First-principles data

formula	system	functional	remark	segregation energy from an interstitial site in bulk NiSi (negative if bound) [eV]
interstitial H at the (101) twin boundary in MnP-type NiSi	most stable interstitial site, one solute atom per 1.01 nm²	r2SCAN	not checked against measurements	-0.79